Calculated properties

## the gas-phase reaction AlMe2(NiPr2) → AlMe2 + NiPr2
r2SCAN-D4//PBE0-D3(BJ) results
remark: not checked against measurements
bond dissociation enthalpy at 298 K: 357.0 kJ/mol

## gas-phase reaction Se(NMe2) → Se + NMe2
CCSD(T)//PBE0-D3(BJ) results
remark: not checked against measurements
bond dissociation enthalpy at 298 K: 238.4 kJ/mol

## the gas-phase reaction LuCl3 → LuCl2 + Cl
ωB97M(2)//PBE0-D3(BJ) results
remark: not checked against measurements
bond dissociation enthalpy at 298 K: 491.7 kJ/mol

## gas-phase reaction IrCp(CO)(py) → IrCp(py) + CO, py: pyridine
ωB97M(2)//PBE0-D3(BJ) results
remark: not checked against measurements
bond dissociation enthalpy at 298 K: 104.0 kJ/mol

## gas-phase reaction Ge(SiMe3)4 → Ge(SiMe3)3 + SiMe3
ωB97M-V//PBE0-D3(BJ) results
bond dissociation enthalpy at 298 K: 316.4 kJ/mol
ΔG$_{rxn}$ at 298 K and 1 bar: 249 kJ/mol
ΔG$_{rxn}$ at 500 K and 1 bar: 202 kJ/mol
ΔG$_{rxn}$ at 700 K and 1 bar: 155 kJ/mol

## gas-phase reaction ScCp2(OH) → ScCp2 + OH
PBE0-D3(BJ) results
remark: not checked against measurements
bond dissociation enthalpy at 298 K: 468.8 kJ/mol
molar reaction entropy Δ_rS_m at 298 K and 1 bar: 155 J/(mol K)

## gas-phase reaction TaF4(OtBu) → TaF3(OtBu) + F
ωB97M(2)//PBE0-D3(BJ) results
bond dissociation enthalpy at 298 K: 585.5 kJ/mol

## the gas-phase reaction AlCl2(hfac) → AlCl2 + hfac, hfac: hexafluoroacetylacetonato
ωB97M(2)//PBE0-D3(BJ) results
remark: not checked against measurements
bond dissociation enthalpy at 298 K: 573.4 kJ/mol

## the gas-phase reaction Mg(vinyl)2 → Mg(vinyl) + vinyl
ωB97M-V//PBE0-D3(BJ) results
remark: not checked against measurements
bond dissociation enthalpy at 298 K: 306.3 kJ/mol
ΔG$_{rxn}$ at 298 K and 1 bar: 261 kJ/mol
ΔG$_{rxn}$ at 500 K and 1 bar: 228 kJ/mol
ΔG$_{rxn}$ at 700 K and 1 bar: 195 kJ/mol

## gas-phase reaction BCl2(OiPr) → BCl(OiPr) + Cl
ωB97M(2)//PBE0-D3(BJ) results
remark: not checked against measurements
bond dissociation enthalpy at 298 K: 503.5 kJ/mol

## gas-phase reaction SiH3(OSiH3) → SiH2(OSiH3) + H
ωB97M(2)//PBE0-D3(BJ) results
bond dissociation enthalpy at 298 K: 390.7 kJ/mol

## gas-phase reaction MgEtCl → MgCl + Et
ωB97M(2)//PBE0-D3(BJ) results
remark: not checked against measurements
bond dissociation enthalpy at 298 K: 231.4 kJ/mol

## gas-phase reaction AlMe2(NEtMe) → AlMe2 + NEtMe
PBE0-D3(BJ) results
remark: not checked against measurements
bond dissociation enthalpy at 298 K: 372.8 kJ/mol
molar reaction entropy Δ_rS_m at 298 K and 1 bar: 185 J/(mol K)

## the gas-phase reaction SnCl4(NH2Me) → SnCl4 + MeNH2
ωB97M-V//PBE0-D3(BJ) results
remark: not checked against measurements
bond dissociation enthalpy at 298 K: 78.0 kJ/mol
ΔG$_{rxn}$ at 298 K and 1 bar: 33 kJ/mol
ΔG$_{rxn}$ at 500 K and 1 bar: 2 kJ/mol
ΔG$_{rxn}$ at 700 K and 1 bar: -29 kJ/mol

## gas-phase reaction ScCp2(nPr) → ScCp2 + nPr
CCSD(T)//PBE0-D3(BJ) results
remark: not checked against measurements
bond dissociation enthalpy at 298 K: 267.0 kJ/mol

## gas-phase reaction MgCpF → MgCp + F
PBE0-D3(BJ) results
remark: not checked against measurements
bond dissociation enthalpy at 298 K: 567.1 kJ/mol
molar reaction entropy Δ_rS_m at 298 K and 1 bar: 130 J/(mol K)

## gas-phase reaction AlF3(OMe2) → AlF3 + Me2O
CCSD(T)//PBE0-D3(BJ) results
bond dissociation enthalpy at 298 K: 148.8 kJ/mol

## gas-phase reaction Si(NiPr2)(OMe)3 → Si(OMe)3 + NiPr2
ωB97M-V//PBE0-D3(BJ) results
remark: not checked against measurements
bond dissociation enthalpy at 298 K: 432.4 kJ/mol
ΔG$_{rxn}$ at 298 K and 1 bar: 369 kJ/mol
ΔG$_{rxn}$ at 500 K and 1 bar: 326 kJ/mol
ΔG$_{rxn}$ at 700 K and 1 bar: 283 kJ/mol

## gas-phase reaction PMe2Et → PMe2 + Et
ωB97M-V//PBE0-D3(BJ) results
bond dissociation enthalpy at 298 K: 301.1 kJ/mol
ΔG$_{rxn}$ at 298 K and 1 bar: 245 kJ/mol
ΔG$_{rxn}$ at 500 K and 1 bar: 207 kJ/mol
ΔG$_{rxn}$ at 700 K and 1 bar: 169 kJ/mol

## gas-phase reaction Zr(NMe2)4(NH3) → Zr(NMe2)4 + NH3
ωB97M-V//PBE0-D3(BJ) results
remark: not checked against measurements
bond dissociation enthalpy at 298 K: 44.1 kJ/mol
ΔG$_{rxn}$ at 298 K and 1 bar: 2 kJ/mol
ΔG$_{rxn}$ at 500 K and 1 bar: -27 kJ/mol
ΔG$_{rxn}$ at 700 K and 1 bar: -55 kJ/mol

## gas-phase reaction SbH2(OEt) → SbH2 + OEt
CCSD(T)//PBE0-D3(BJ) results
remark: not checked against measurements
bond dissociation enthalpy at 298 K: 274.5 kJ/mol

## gas-phase reaction Ti(NHtBu)(OMe)3 → Ti(OMe)3 + NHtBu
CCSD(T)//PBE0-D3(BJ) results
remark: not checked against measurements
bond dissociation enthalpy at 298 K: 331.2 kJ/mol

## gas-phase reaction GeEt2 → GeEt + Et
CCSD(T)//PBE0-D3(BJ) results
bond dissociation enthalpy at 298 K: 256.7 kJ/mol

## gas-phase reaction GeMe3Cl → GeMe2Cl + Me
ωB97M(2)//PBE0-D3(BJ) results
bond dissociation enthalpy at 298 K: 343.2 kJ/mol